Q: What does PBEsol ΔSCF on r2SCAN+rVV10 geometries give for an F atom (in F3S; bonded to S; F-S 1.75 Å; one of 2 alike) of reacted SF6 (split into F3S (on Si) and 3 × F (on Si)) on bare Si(100) in the p(2×2) buckled-dimer reconstruction (surface coverage 0.85 nm⁻²) (remark: its lab check passed, but had no case like this; other products may be lower)?
A: The F 1s core-level binding energy (CLBE, from the surface's pre-adsorption vacuum level, aligned to one measured peak) is 689.25 eV.

Task: estimate the HSE06 ΔSCF on r2SCAN geometries result for an In atom (with a share of the trapped electrons; neighbours O at 2.08, 2.19, 2.27 and 2.47 Å; nearest metal In at 2.82 Å; 1.87 Å from the defect) at an O vacancy (charge 0; the missing O was bonded to 3 In and 1 Ga; nearest metals In at 1.9 Å, In at 2.0 Å, In at 2.5 Å, Ga at 2.5 Å and Ga at 2.9 Å) in a-InGaZnO4 (remark: not checked against measurements; a learned potential made the glass).
Answer: In 3d core-level binding energy shift relative to the In average in the defect-free film -0.49 eV

Task: estimate the DFT-LDA result for polar orthorhombic (Pca21) Hf0.5Zr0.5O2 with Al on 12.5% of the cation sites, Ti on 6.25% of the cation sites and compensating vacancies on 3.12% of the O sites (stress-free, one quasi-random Hf13Zr13Al4Ti2O62 cell, lowest unconstrained path found for polarization reversal in 32 formula units) (remark: not checked against measurements; a more distorted form of the stress-free polar phase is lower).
Answer: ferroelectric switching barrier 6.4 meV per formula unit

Q: What does r2SCAN+rVV10 give for an O atom (bonded to 2 Si of the surface) of reacted O3 (split into 2 × O (on Si) and O (on Co and Si)) on bare CoSi2(111), ending in a Si-Co-Si trilayer (coverage 0.91 per nm²) (remark: other products may be lower)?
A: The min. O-Si bond length (to surface) is 1.66 Å, the d_max(O–Si_surf) is 1.69 Å and the vertical offset Δz from the highest non-H atom of the pre-adsorption surface is 1.0 Å.

Task: estimate the optB88-vdW//rev-vdW-DF2 result for the reaction Cu(dmap)2* → Cu(CH3N(CH3)CH2C(CH3)O)(dmap)* + H* on Al-terminated θ-CuAl2(001) (dmap: 1-dimethylamino-2-propoxide) (remark: this method puts whole depositions too far uphill; a bond is so stretched that an adsorbate may be little more than its pieces).
Answer: reaction energy with each species adsorbed separately -0.01 eV

Q: What does harmonic transition-state theory on r2SCAN+rVV10//rev-vdW-DF2 give for Si2H6(a) → SiH3SiH2(a) + H(a) on the Rh(111) surface with a preadsorbed chlorine density of 6.0 atoms/nm² (surface cell area 1.01 nm²) (remark: the same calculation in rev-vdW-DF2 missed its lab check on clean surfaces' barriers; it may split as it lands; the saddle has no imaginary mode on a rigid slab; the saddle is mainly another motion than the bond's breaking; the slab's lower magnetic state isn't used)?
A: The decadic logarithm of the forward rate coefficient in s⁻¹ at 200 °C is 11.7, the decadic logarithm of the forward rate coefficient in s⁻¹ at 300 °C is 11.7 and the decadic logarithm of the forward rate coefficient in s⁻¹ at 400 °C is 11.7.

Q: What does PBE0-D3(BJ)/SMD//B3LYP-D4 with 12 explicit outer waters give for the aqueous equilibrium [Ru(H2O)6]³⁺ + S2O3²⁻ ⇌ [Ru(S2O3)(H2O)5]⁺ + H2O (ligand, in any protonation state: thiosulfate) (remark: the same calculation in ωB97M-V/SMD missed its lab check; the method's mean absolute error on like measurements is 2.2 log units)?
A: The log stability constant (log₁₀ K) at 25 °C is 13.2.

Q: What does rev-vdW-DF2 give for Ag_2/α-Al2O3(0001) (clean surface) (lowest-energy structure found, unreacted with the surface) (remark: the same calculation in r2SCAN+rVV10 missed its lab check; the flat form isn't level)?
A: The cluster binding energy per atom vs. separated adatoms on the surface (positive = bound) is 0.97 eV, the adatom detachment energy (one atom, final state an isolated adatom) is 1.94 eV, the energy per atom relative to the bulk metal is 1.14 eV and the E_b/n relative to isolated gas-phase atoms (positive = bound) is 1.63 eV.